Simulation summary

We ran rev-vdW-DF2//r2SCAN+rVV10 on the ligand transfer F* + SiF2Cl2 → Cl* + SiF3Cl, which hands Cl to a top La atom (originally bonded to 9 F) on (0001) surface of LaF3 (A = 1.33 nm² per surface cell) (remark: r2SCAN+rVV10 missed its lab check on barriers; a higher saddle may lie on the way; other bonds change too) and found that its intrinsic activation energy (relative to the adsorbed reactant) is 0.40 eV.
We ran RPBE//r2SCAN+rVV10 on the reaction O-AlMe(OiPr)* + H2O → O-Al(OH)(OiPr)* + CH4 (co-reactant's ligand exchange; following O-H* + AlMe2(OiPr) → O-AlMe(OiPr)* + CH4; the grafted Al is bonded to one O and one OH of the surface) on hydroxylated hexagonal La2O3(0001), with 10.0 OH per nm² (1.20 nm² cell) (remark: r2SCAN+rVV10 missed its lab check on barriers) and found that its activation barrier from the adsorbed state is 1.11 eV, its transition-state energy relative to the separated reactants is 0.98 eV and its reverse barrier height with respect to the products in their adsorbed state is 2.48 eV.
When the reaction H(g) + NH2* → NH* + H2(g) (abstraction by a radical) at a surface C atom on diamond (111) (H-terminated apart from the reacting site) (H* on an C next to the site, 0.88 nm² cell) is calculated with rev-vdW-DF2//r2SCAN+rVV10 (remark: r2SCAN+rVV10 missed its lab check on barriers), the activation barrier from the adsorbed state is 0.24 eV, the transition-state energy relative to the separated reactants is 0.08 eV, the reverse barrier height with respect to the products in their adsorbed state is 0.49 eV and the overall activation energy, largest rise from any state to a later one, with desorption included is 0.24 eV.
We ran r2SCAN+rVV10 on the etch step (*Si)2(*SiBr)SiBr + H2O(g) → (*Si)2SiBr(OH) + *SiHBr (H2O breaking the Si-Si dimer bond) on Si(100)-(2×1), with one Br on each dimer atom (1.18 nm² cell) (remark: this method missed its lab check on barriers) and found that its energy barrier from the adsorbed reactants to the transition state is 1.85 eV and its ΔE‡_overall (maximum of E_j − E_i with state j after state i) is 1.85 eV.
When the reaction O-H* + AlMe3 → O-AlMe2* + CH4 (first ligand exchange) on hydroxylated β-Ga2O3(010), with 5.8 terminal OH and 5.8 bridging OH per nm² (1.37 nm² cell) is calculated with rev-vdW-DF2//r2SCAN+rVV10 (remark: r2SCAN+rVV10 missed its lab check on barriers), the activation barrier from the adsorbed state is 0.46 eV, the transition-state energy relative to the separated reactants is -0.85 eV and the reverse barrier height with respect to the products in their adsorbed state is 2.09 eV.
We ran ωB97M-V//r2SCAN+rVV10 on the reaction SiH4(g) → SiH3* + H* (dissociative adsorption; SiH3 goes to the Al atom and H to the N atom) at two top atoms that face each other across a trough (bare Al and bare N) on clean AlN(10-10) (1.23 nm² cell) (remark: r2SCAN+rVV10 missed its lab check on barriers) and found that its activation barrier from the adsorbed state is 0.83 eV, its transition-state energy relative to the separated reactants is 0.26 eV and its barrier for the reverse reaction is 1.80 eV.
When the reaction O-H* + MgCp2 → O-Mg(C5H5)* + CpH (first ligand exchange) on hydroxylated anatase-phase TiO2 (001), terminal OH site density 4.7 per nm² (lateral cell area of 1.28 nm²) is calculated with r2SCAN+rVV10 (remark: this method missed its lab check on barriers; a structure isn't fully relaxed; charge probably enters the slab's conduction band, so it's sensitive to the k-mesh and method), the activation barrier from the adsorbed state is 0.40 eV.
We ran RPBE//r2SCAN+rVV10 on the reaction O-H* + ZnMe2 → O-ZnMe* + CH4 (first ligand exchange) on α-cristobalite SiO2(101) slab with 4.9 single Si–OH groups per square nanometer of surface (lateral cell size 1.63 nm²) (remark: r2SCAN+rVV10 missed its lab check on barriers) and found that its E_a (from the adsorbed state) is 0.75 eV, its transition-state energy relative to the separated reactants is 0.96 eV, its back-reaction barrier from the surface-bound products is 1.63 eV and its overall activation energy (maximum energy increase from any state to any later state, including desorption) is 0.96 eV.
We ran RPBE//r2SCAN+rVV10 on the reaction I* + H* → HI(g) (recombinative desorption) at two neighbouring top atoms (Si-I and Ge-H) on otherwise H-passivated Si(111) surface (lateral cell area of 1.15 nm²) (remark: r2SCAN+rVV10 missed its lab check on barriers; no saddle was found) and found that its activation barrier is 2.48 eV.
When the reaction O-H* + SiH(NMe2)3 → O-SiH(NMe2)2* + HNMe2 (first ligand exchange) on hydroxylated wurtzite ZnO (10-10) with terminal OH, bridging OH and H2O densities of 3.0, 3.0 and 3.0 nm⁻² respectively (lateral cell area of 1.34 nm²) is calculated with RPBE//r2SCAN+rVV10 (remark: r2SCAN+rVV10 missed its lab check on barriers; a higher saddle may lie on the way; a lower path may exist), the activation barrier from the adsorbed state is 1.43 eV and the transition-state energy relative to the separated reactants is 1.91 eV.
When the etch step (*N)2SiF2 + HF(g) + HF(g) → (*N)SiF3 + *NH + HF(g) (HF breaking the Si-N back bond, with a second HF as the proton's relay; once the site has reacted with 1 HF) on (10-10)-oriented β-Si3N4 covered by NH2 and NH species at respective areal densities of 4.5 and 4.5 per nm² (1.32 nm² slab model) is calculated with RPBE//r2SCAN+rVV10 (remark: r2SCAN+rVV10 missed its lab check on barriers; a higher saddle may lie on the way; a proton is already shared or passed in the adsorbed state), the energy barrier from the adsorbed reactants to the transition state is 2.05 eV.
We ran HSE06-D3(BJ)//r2SCAN+rVV10 on the etch step (*Ge)2(*GeH)GeH + H2O(g) → (*Ge)2GeH(OH) + *GeH2 (H2O breaking the Ge-Ge dimer bond) on Ge(100)-(2×1), with one H on each dimer atom (1.28 nm² cell) (remark: r2SCAN+rVV10 missed its lab check on barriers) and found that its energy barrier from the adsorbed reactants to the transition state is 1.41 eV and its ΔE‡_overall (maximum of E_j − E_i with state j after state i) is 1.41 eV.
When the reaction O-SnBr3* + H2O → O-SnBr2(OH)* + HBr (co-reactant's ligand exchange; following O-H* + SnBr4 → O-SnBr3* + HBr; the grafted Sn is bonded to one O and one OH of the surface) on hydroxylated bixbyite In2O3(111), with 3.4 bridging OH per nm² (1.78 nm² cell) is calculated with ωB97M-V//r2SCAN+rVV10 (remark: r2SCAN+rVV10 missed its lab check on barriers; a higher saddle may lie on the way; a lower path may exist; the barrier may be largely the molecule's release from another site), the activation barrier from the adsorbed state is 1.50 eV, the transition-state energy relative to the separated reactants is 0.44 eV, the reverse barrier height with respect to the products in their adsorbed state is 0.02 eV and the overall activation energy, largest rise from any state to a later one, with desorption included is 1.77 eV.
When the reaction AlCl3(g) + NH2* → NH(AlCl2)* + HCl(g) (exchange with a surface group; the two bonds swap partners) at a surface In atom on otherwise H-covered InN(0001) (H on three top atoms in four, a neighbouring In bears H, 1.30 nm² cell) is calculated with r2SCAN+rVV10 (remark: not checked against measurements; a higher saddle may lie on the way; other bonds change too; the saddle covers only a later part of the step; the saddle may be that of another motion; the surface rearranged as it relaxed), the activation energy referenced to an intermediate is 2.74 eV, the transition-state energy relative to the separated reactants is -0.45 eV and the overall activation energy, largest rise from any state to a later one, with desorption included is 2.95 eV.
We ran RPBE//r2SCAN+rVV10 on the reaction H2Se(g) → SeH* + H* (dissociative adsorption; SeH goes to the Ga atom and H to the P atom) at two bonded surface atoms (bare Ga and bare P) on bare GaP (110) surface (lateral cell size 1.25 nm²) (remark: r2SCAN+rVV10 missed its lab check on barriers) and found that its E_a (from the adsorbed state) is 0.61 eV, its transition-state energy relative to the separated reactants is 0.28 eV and its activation energy of the backward reaction is 1.05 eV.
We ran HSE06-D3(BJ)//r2SCAN+rVV10 on the reaction C2H2(g) → C2H2* (addition to dangling bonds; one C atom bonds to the bare site) at a bare Si atom on otherwise H-covered 3C-SiC(001)-2×1 (a neighbouring Si bears H, 1.52 nm² cell) (remark: r2SCAN+rVV10 missed its lab check on barriers) and found that its activation barrier from the adsorbed state is 0.11 eV, its transition-state energy relative to the separated reactants is -0.11 eV, its barrier for the reverse reaction is 1.13 eV and its overall barrier height, largest energy difference between any state and a later, higher one is 0.11 eV.